gaseous SiF2Cl2, name: dichlorodifluorosilane
functional: binary-encounter-Bethe (BEB) theory on Hartree-Fock orbitals with an ωB97M-V threshold
remark: not checked against measurements
electron-impact TICS at 15 eV: 0.407 Å²
electron-impact TICS at 20 eV: 2.10 Å²
electron-impact TICS at 30 eV: 5.24 Å²
electron-impact TICS at 50 eV: 8.26 Å²
electron-impact TICS at 70 eV: 9.19 Å²
electron-impact TICS at 100 eV: 9.30 Å²

gaseous BF3(NHMe2), name: (dimethylamine)trifluoroboron
functional: binary-encounter-Bethe (BEB) theory on Hartree-Fock orbitals with an ωB97M-V threshold
remark: not checked against measurements; its ionization threshold is unsure
electron-impact TICS at 15 eV: 0.180 Å²
electron-impact TICS at 20 eV: 1.59 Å²
electron-impact TICS at 30 eV: 5.22 Å²
electron-impact TICS at 50 eV: 9.15 Å²
electron-impact TICS at 70 eV: 10.6 Å²
electron-impact TICS at 100 eV: 11.2 Å²

gaseous BHF2, name: difluoroborane
functional: binary-encounter-Bethe (BEB) theory on Hartree-Fock orbitals with an ωB97M-V threshold
remark: not checked against measurements
electron-impact TICS at 15 eV: 0.0369 Å²
electron-impact TICS at 20 eV: 0.350 Å²
electron-impact TICS at 30 eV: 1.51 Å²
electron-impact TICS at 50 eV: 2.83 Å²
electron-impact TICS at 70 eV: 3.41 Å²
electron-impact TICS at 100 eV: 3.67 Å²

gaseous SeO2(OH)2, name: dihydroxodioxoselenium
functional: binary-encounter-Bethe (BEB) theory on Hartree-Fock orbitals with an ωB97M-V threshold
remark: not checked against measurements
electron-impact TICS at 15 eV: 0.234 Å²
electron-impact TICS at 20 eV: 1.43 Å²
electron-impact TICS at 30 eV: 4.06 Å²
electron-impact TICS at 50 eV: 6.86 Å²
electron-impact TICS at 70 eV: 7.96 Å²
electron-impact TICS at 100 eV: 8.33 Å²

gaseous HfHF3, name: trifluorohydridohafnium
functional: binary-encounter-Bethe (BEB) theory on Hartree-Fock orbitals with an ωB97M-V threshold
remark: not checked against measurements; Hartree-Fock's electronic state may differ from DFT's
electron-impact TICS at 15 eV: 0.313 Å²
electron-impact TICS at 20 eV: 1.10 Å²
electron-impact TICS at 30 eV: 3.14 Å²
electron-impact TICS at 50 eV: 5.15 Å²
electron-impact TICS at 70 eV: 6.04 Å²
electron-impact TICS at 100 eV: 6.43 Å²

gaseous BrF3, name: bromine trifluoride
functional: binary-encounter-Bethe (BEB) theory on Hartree-Fock orbitals with an ωB97M-V threshold
remark: not checked against measurements
electron-impact TICS at 15 eV: 0.178 Å²
electron-impact TICS at 20 eV: 0.791 Å²
electron-impact TICS at 30 eV: 2.60 Å²
electron-impact TICS at 50 eV: 4.69 Å²
electron-impact TICS at 70 eV: 5.59 Å²
electron-impact TICS at 100 eV: 6.00 Å²

gaseous H2SO4, name: sulfuric acid
functional: binary-encounter-Bethe (BEB) theory on Hartree-Fock orbitals with an ωB97M-V threshold
remark: not checked against measurements
electron-impact TICS at 15 eV: 0.173 Å²
electron-impact TICS at 20 eV: 1.17 Å²
electron-impact TICS at 30 eV: 3.60 Å²
electron-impact TICS at 50 eV: 6.29 Å²
electron-impact TICS at 70 eV: 7.38 Å²
electron-impact TICS at 100 eV: 7.80 Å²

gaseous NO3, name: the neutral radical of the nitrato ligand
functional: binary-encounter-Bethe (BEB) theory on Hartree-Fock orbitals with an ωB97M-V threshold
remark: not checked against measurements; its ionization threshold is unsure
electron-impact TICS at 15 eV: 0.0813 Å²
electron-impact TICS at 20 eV: 0.664 Å²
electron-impact TICS at 30 eV: 2.03 Å²
electron-impact TICS at 50 eV: 3.71 Å²
electron-impact TICS at 70 eV: 4.46 Å²
electron-impact TICS at 100 eV: 4.80 Å²

gaseous SiHF3, name: trifluorosilane
functional: binary-encounter-Bethe (BEB) theory on Hartree-Fock orbitals with an ωB97M-V threshold
remark: not checked against measurements
electron-impact TICS at 15 eV: 0.0347 Å²
electron-impact TICS at 20 eV: 0.415 Å²
electron-impact TICS at 30 eV: 2.07 Å²
electron-impact TICS at 50 eV: 3.96 Å²
electron-impact TICS at 70 eV: 4.79 Å²
electron-impact TICS at 100 eV: 5.18 Å²

gaseous CH2FO, name: fluoromethoxy radical
functional: binary-encounter-Bethe (BEB) theory on Hartree-Fock orbitals with an ωB97M-V threshold
remark: not checked against measurements
electron-impact TICS at 15 eV: 0.0877 Å²
electron-impact TICS at 20 eV: 0.587 Å²
electron-impact TICS at 30 eV: 1.97 Å²
electron-impact TICS at 50 eV: 3.54 Å²
electron-impact TICS at 70 eV: 4.18 Å²
electron-impact TICS at 100 eV: 4.44 Å²

gaseous COF2, name: carbonyl fluoride
functional: binary-encounter-Bethe (BEB) theory on Hartree-Fock orbitals with an ωB97M-V threshold
remark: not checked against measurements
electron-impact TICS at 15 eV: 0.0590 Å²
electron-impact TICS at 20 eV: 0.411 Å²
electron-impact TICS at 30 eV: 1.65 Å²
electron-impact TICS at 50 eV: 3.26 Å²
electron-impact TICS at 70 eV: 4.01 Å²
electron-impact TICS at 100 eV: 4.41 Å²

gaseous YF3, name: yttrium trifluoride
functional: binary-encounter-Bethe (BEB) theory on Hartree-Fock orbitals with an ωB97M-V threshold
remark: not checked against measurements; Hartree-Fock's electronic state may differ from DFT's
electron-impact TICS at 15 eV: 0.107 Å²
electron-impact TICS at 20 eV: 1.06 Å²
electron-impact TICS at 30 eV: 2.96 Å²
electron-impact TICS at 50 eV: 5.07 Å²
electron-impact TICS at 70 eV: 6.06 Å²
electron-impact TICS at 100 eV: 6.56 Å²

gaseous MoF5(NCO), name: pentafluoro(isocyanato)molybdenum
functional: binary-encounter-Bethe (BEB) theory on Hartree-Fock orbitals with an ωB97M-V threshold
remark: not checked against measurements; Hartree-Fock's electronic state may differ from DFT's
electron-impact TICS at 15 eV: 0.319 Å²
electron-impact TICS at 20 eV: 1.12 Å²
electron-impact TICS at 30 eV: 4.50 Å²
electron-impact TICS at 50 eV: 8.53 Å²
electron-impact TICS at 70 eV: 10.4 Å²
electron-impact TICS at 100 eV: 11.3 Å²

gaseous IrF5, name: iridium pentafluoride
functional: binary-encounter-Bethe (BEB) theory on Hartree-Fock orbitals with an ωB97M-V threshold
remark: not checked against measurements; its ionization threshold is unsure; Hartree-Fock's electronic state may differ from DFT's
electron-impact TICS at 15 eV: 0.0485 Å²
electron-impact TICS at 20 eV: 0.475 Å²
electron-impact TICS at 30 eV: 2.90 Å²
electron-impact TICS at 50 eV: 5.93 Å²
electron-impact TICS at 70 eV: 7.35 Å²
electron-impact TICS at 100 eV: 8.16 Å²

gaseous HCl, name: hydrogen chloride
functional: binary-encounter-Bethe (BEB) theory on Hartree-Fock orbitals with an ωB97M-V threshold
remark: not checked against measurements
electron-impact TICS at 15 eV: 0.412 Å²
electron-impact TICS at 20 eV: 1.33 Å²
electron-impact TICS at 30 eV: 2.57 Å²
electron-impact TICS at 50 eV: 3.56 Å²
electron-impact TICS at 70 eV: 3.73 Å²
electron-impact TICS at 100 eV: 3.58 Å²

gaseous RhF4, name: rhodium tetrafluoride
functional: binary-encounter-Bethe (BEB) theory on Hartree-Fock orbitals with an ωB97M-V threshold
remark: not checked against measurements; Hartree-Fock's electronic state may differ from DFT's
electron-impact TICS at 15 eV: 0.0362 Å²
electron-impact TICS at 20 eV: 0.468 Å²
electron-impact TICS at 30 eV: 2.57 Å²
electron-impact TICS at 50 eV: 5.15 Å²
electron-impact TICS at 70 eV: 6.35 Å²
electron-impact TICS at 100 eV: 7.04 Å²